[RPBE//rev-vdW-DF2] *HCOOH → *CHOH + *O on CH2CHCH2*-precovered Rh(111), 3.0 CH2CHCH2* nm⁻², cell cross-section 1.01 nm^2 (remark: not checked against measurements): reaction energy relative to isolated adsorbed species, without coadsorbate interactions = 0.56 eV
[RPBE//r2SCAN+rVV10] clean antimony-terminated silicon (001) surface, 2×1, reaction 2 Sb (top layer) → Sb2(g) + a dimer vacancy (desorption of a group V dimer) at the two atoms of one dimer (bare Sb and bare Sb), periodic surface cell, 2.36 nm² (remark: not checked against measurements; for the first to leave a perfect terrace): net reaction energy to the desorbed, separated products = 3.15 eV
[r2SCAN+rVV10//rev-vdW-DF2] Al(C2H5) + H → Al + C2H6 (all species adsorbed on Al-terminated Ni2Al3(10-11)) (remark: this method puts whole depositions too far uphill): reaction energy relative to isolated adsorbed species, without coadsorbate interactions = 0.24 eV
[RPBE//r2SCAN+rVV10] otherwise clean GaAs(110), reaction H* + H* → H2(g) (recombinative desorption) at two bonded surface atoms (Ga-H and N-H), 1.35 nm² cell (remark: not checked against measurements): net reaction energy to the desorbed, separated products = 0.89 eV, energy change of reaction up to the adsorbed products = 0.95 eV, product desorption energy = -0.06 eV